First-principles data

Formula  Symmetry  Case  Method  Remark  Semilocal ionization energy [eV]  EA (semi-local DFT) [eV]
Tb(SeO$_{3}$)Cl  #62  (010) slab, against: GaN  r²SCAN+rVV10  4f levels left out  7.68  2.77
orthorhombic beryllium silicon nitride  #33  (010) slab, atoms: as cut  DFT-r2SCAN  -  6.45  0.65
Ag2MgGeO4  Pc  (010) surface  r²SCAN+rVV10  -  5.67  4.70
Hg$_{2}$CdSeS$_{2}$  #44  (010) slab  r²SCAN+rVV10  about 0.3 eV less on a face of like energy  5.90  5.75
wurtzite-derived orthorhombic zinc tin nitride  #33  (010) slab, atoms: as cut  r²SCAN+rVV10  -  5.47  4.95
Ba$_{2}$PbB$_{6}$O$_{12}$  #167  (10$\bar{1}$10) slab  r²SCAN+rVV10  -  5.61  1.06
Cu$_{2}$BeSnS$_{4}$  #82  (100) slab  r²SCAN+rVV10  -  5.19  4.28
Ca2AlNbO6  Fm-3m  (100) surface  r²SCAN+rVV10  -  5.50  2.01